Calculations on AuNa$_{3}$O (Pm$\bar{3}$m, No. 221) with SevenNet-0 (machine-learned potential) yield a compression modulus of 33 GPa.
With PBE, we obtain for Ti$_{2}$PbBaO$_{6}$ (P4mm, No. 99) a V/N of 14.3 Å^3/atom.
With r²SCAN, we obtain for CoMnBa$_{2}$O$_{6}$ (P4/mmm, No. 123) a density of states within about 0.2 eV of the Fermi energy of 0.494 states/eV per atom, a spin polarisation of the electronic states near the Fermi level of -56.69 % and a maximum site-projected spin moment of 2.807 μ_B.
Calculations on AgCu$_{2}$Ni (P4/mmm, No. 123) with PBE yield a V/N of 13.1 Å^3/atom.
With MACE-MPA-0 (machine-learned potential), we obtain for BaCo2As2 (I4/mmm) (+3% biaxial strain in the (001) plane) a V/N of 20.4 Å^3/atom.
Calculations on W$_{3}$NbS$_{8}$ (Pmm2, No. 25) (shear strain of +1.5% between the [100] and [001] directions) with LDA yield a density of states within about 0.4 eV of the Fermi energy of 0.230 states/eV per atom.
Calculations on alpha-Mg$_{2}$SiO$_{4}$ (ε = -4.5% along [100], all other strain components zero) with PBEsol yield a m$_{h}$* (harmonic average over directions) of 1.931 m₀, a strain energy of 14.59 meV per atom and an axial stress under uniaxial loading (tensile positive) of -9.883 GPa.
With PBEsol, we obtain for CuCoTi$_{2}$ (P4/mmm, No. 123) (under uniaxial strain of +2% in the [100] direction) a c of 2.892 Å, a calculated density of 6.792 g/cm^3, an avg. NN distance r$_{NN}$ of 2.573 Å, a shortest Ti–neighbor distance in the first coordination shell of 2.573 Å, a longest Ti–X distance (X = first-shell neighbor) of 2.605 Å and an avg. transverse strain ε$_{T}$ of -0.737 %.